Computed values

When a Ga atom (bonded to 4 O at 1.83 to 1.86 Å) (the higher in coupling of 2 such) in amorphous InGaZnO4 (defect-free, quenched sample 1) is calculated with r²SCAN (remark: such values missed their lab check; a learned potential made the glass), the quadrupole coupling C_Q of ⁷¹Ga is 8.4 MHz and the field-gradient asymmetry η is 0.82.